First-principles data

DFT (r2SCAN) predicts that Ca2Pt4InGe3 (P-4m2) has a ΔHf of -0.8 eV atom⁻¹.
DFT (r2SCAN) gives PtNi4Fe (Cmmm) a ΔHf of -0.1 eV atom⁻¹.
DFT (r2SCAN) predicts that Ga7RhBa2 (P-4m2) has a ΔHf of -0.5 eV atom⁻¹.
r²SCAN+rVV10 gives PtK2TeSe (Imm2) a ΔHf of -1.0 eV atom⁻¹.
DFT (r2SCAN) gives Al16Ir7Mg6 (Fm-3m) a ΔHf of -0.7 eV atom⁻¹.
DFT (r2SCAN) predicts that Cu6MgS6 (R-3m) has a ΔHf of -0.5 eV atom⁻¹.
r²SCAN+rVV10 predicts that TlInBi (P-6m2) has a ΔHf of 0.0 eV atom⁻¹.
r²SCAN+U+rVV10 predicts that Fe2BaRbBr8 (P-1) has a ΔHf of -1.3 eV atom⁻¹.
DFT (r2SCAN) gives In5Ir2Mg4 (P2/m) a ΔHf of -0.2 eV atom⁻¹.
DFT (r2SCAN) predicts that NaSnBF6 (P1) has a ΔHf of -2.9 eV atom⁻¹.
r²SCAN+rVV10 predicts that C9H14N4NiS4 (P-1) has a ΔHf of 0.0 eV atom⁻¹.
DFT (r2SCAN) predicts that Na2BrCl (R-3m) has a ΔHf of -1.9 eV atom⁻¹.
DFT (r2SCAN) gives La3AgIn3 (C2/m) a ΔHf of -0.6 eV atom⁻¹.
r²SCAN+rVV10 gives CsTiS2 (Ama2) a ΔHf of -1.6 eV atom⁻¹.
r²SCAN+rVV10 gives Ag3BiTe3 (R-3) a ΔHf of -0.1 eV atom⁻¹.
DFT (r2SCAN) gives hemihedrite (Cr6ZnPb10Si2O32F2) a ΔHf of -1.9 eV atom⁻¹.
DFT (r2SCAN) gives CsSb2F7 (C2/c) a ΔHf of -2.7 eV atom⁻¹.
DFT (r2SCAN) gives ThCe4N5 (I4/m) a ΔHf of -1.7 eV atom⁻¹.
DFT (r2SCAN) predicts that GaPt2YSi (P4/nmm) has a ΔHf of -1.1 eV atom⁻¹.
DFT (r2SCAN) predicts that CoPdPt2 (P4/mmm) has a ΔHf of -0.1 eV atom⁻¹.
r²SCAN+rVV10 gives CaAg2Cs2Cl6 (C2/m) a ΔHf of -1.8 eV atom⁻¹.
DFT (r2SCAN) predicts that BaCaH2P2O8 (P21/c) has a ΔHf of -2.6 eV atom⁻¹.
r²SCAN+U predicts that HgNiF6 (R-3) has a ΔHf of -1.6 eV atom⁻¹.
DFT (r2SCAN) gives AlPO4 (P21) a ΔHf of -2.9 eV atom⁻¹. As measured, AlPO4 (phase not stated) has a formation enthalpy of -1733.8 kJ/mol (single crystal, 298 K).
DFT (r2SCAN) gives GaCa2Ba (Cmcm) a ΔHf of -0.3 eV atom⁻¹.
DFT (r2SCAN) predicts that NpMn2Ag2S6 (C2/m) has a ΔHf of -0.9 eV atom⁻¹.
DFT (r2SCAN) predicts that AlAgMgBa (R3m) has a ΔHf of -0.2 eV atom⁻¹.
r²SCAN+rVV10 gives Er2GeI2 (P-3m1) a ΔHf of -1.4 eV atom⁻¹.
DFT (r2SCAN) predicts that PbHgTc2O8 (R-3m) has a ΔHf of -1.3 eV atom⁻¹.
r²SCAN+rVV10 gives Sn2KSe4 (Cm) a ΔHf of -0.7 eV atom⁻¹.
DFT (r2SCAN) predicts that PuBa2O3N (Immm) has a ΔHf of -2.6 eV atom⁻¹.
DFT (r2SCAN) predicts that InPd2Zr2Sb (I-42d) has a ΔHf of -0.8 eV atom⁻¹.